Computed values

WSe3 in P-421m (+1.6% biaxial strain in the (001) plane) was studied in PBE+D3(BJ), where its ε⊥ (normal to the (001) plane) equals -0.594 %.
Within DFT-PBEsol, Cd3O5Si in No. 129 (biaxially strained by -0.5% in the (001) plane) is found to have an ε⊥ (normal to the (001) plane) of 0.624 %.
MnRbSb in No. 129 (biaxially strained by +3% in the (001) plane) was studied in DFT-PBEsol, where its ε⊥ (normal to the (001) plane) equals -3.081 %.
Within DFT (LDA), BrCsI2Sn in No. 123 (biaxially strained by +1.6% in the (001) plane) is found to have an ε⊥ (normal to the (001) plane) of -0.393 %.
Within DFT-PBE, B2CNi2Y in No. 139 (biaxially strained by -1% in the (001) plane) is found to have an ε⊥ (normal to the (001) plane) of 1.046 %.
Pb2HfTiO6 in P4mm (+2% biaxial strain in the (001) plane) was studied in DFT-PBEsol, where its ε⊥ (normal to the (001) plane) equals -1.967 %.
Ba2FeNbO6 in No. 123 (biaxially strained by -2% in the (001) plane) was studied in DFT-PBEsol, where its ε⊥ (normal to the (001) plane) equals 2.238 %.
MnFeNi2 in I-4m2 (+1.2% biaxial strain in the (001) plane) was studied in DFT-PBEsol (remark: not the ground state), where its ε⊥ (normal to the (001) plane) equals -1.477 %.
Hf2O10Zr3 in No. 139 (biaxially strained by -1% in the (001) plane) was studied in DFT-PBEsol, where its ε⊥ (normal to the (001) plane) equals 0.397 %.
Within DFT-PBEsol, GeO8Zr3 in No. 121 (biaxially strained by +1.6% in the (001) plane) is found to have an ε⊥ (normal to the (001) plane) of -1.041 %.
Within DFT-PBEsol, anatase O2Ti (biaxially strained by +2% in the (001) plane) is found to have an ε⊥ (normal to the (001) plane) of -2.776 %.
Within DFT-PBE, Al5AuW2 in No. 123 (biaxially strained by +0.5% in the (001) plane) is found to have an ε⊥ (normal to the (001) plane) of -0.291 %.